ωB97M-V/SMD//B3LYP-D4 predicts that the first intermediate in the aqueous cleavage of the Nb-O bond of NbO(OH)2-ONbO(OH)2 (a cluster model of Nb2O5) by H2O2 (keeping its O-O bond) (3 further explicit waters, etchant at 1 mol/L, a path on which the metal first binds the new group; at this point: with the bond whole and a new group other than water on the metal) has a Wiberg bond index (WBI) for the Nb-O bond to the departing group of 0.42, an IAO partial charge of the central Nb of 1.85 e and a q_IAO(leaving O) of -0.82 e.

ωB97M-V/SMD//B3LYP-D4 gives the second intermediate in Nb–O bond cleavage of NbO(OH)₂-ONbO(OH)₂ (Nb₂O₅ cluster model) by HCl in water (3 further explicit waters, etchant at 1 mol/L, its parts already together, a path on which the metal first binds the new group; at this point: with the bond whole and a new group other than water on the metal) a Wiberg bond index (WBI) for the Nb-O bond to the departing group of 0.51, an IAO partial charge of the central Nb of 1.80 e, a q_IAO(leaving O) of -0.80 e and a bond order (Wiberg) of the new Nb–Cl linkage of 0.65.

ωB97M-V/SMD//B3LYP-D4 gives TS1 for Nb-O cleavage of NbO(OH)₂-ONbO(OH)₂ (Nb₂O₅ cluster model) by HF + H₃O⁺ in aqueous solution (3 further explicit waters, etchant at 1 mol/L, its parts already together, a path on which the metal first binds the new group; at this point: Nb-F forms and H transfer) a Wiberg bond index (WBI) for the Nb-O bond to the departing group of 0.46, an IAO partial charge of the central Nb of 1.86 e, a q_IAO(leaving O) of -0.78 e and a WBI of the forming Nb–F bond of 0.15.

ωB97M-V/SMD//B3LYP-D4 gives the second transition state in the aqueous cleavage of the Nb-O bond of NbO(OH)2-ONbO(OH)2 (a cluster model of Nb2O5) by H3PO4 (3 further explicit waters, etchant at 1 mol/L, a path on which the metal first binds the new group; at this point: H transfer) a Wiberg bond index (WBI) for the Nb-O bond to the departing group of 0.81, an IAO partial charge of the central Nb of 1.82 e and a q_IAO(leaving O) of -0.80 e.

ωB97M-V/SMD//B3LYP-D4 predicts that the intermediate state in Nb-O bond cleavage by F⁻(aq) in Nb₂O₅ modeled as the cluster NbO(OH)₂-ONbO(OH)₂ (3 further explicit waters, etchant at 1 mol/L, a path on which the metal first binds the new group; at this point: with the bond whole and a new group other than water on the metal) has a Wiberg bond index (WBI) for the Nb-O bond to the departing group of 0.54, an IAO partial charge of the central Nb of 1.83 e, a q_IAO(leaving O) of -0.83 e and a bond order (Wiberg) of the new Nb–F linkage of 0.56.